Simulation summary

compound  space group  case  method  workfunction [eV]
MoTaS₄  Pmmn  2D sheet, thickness 1 layer  PBE+D3(BJ)  5.9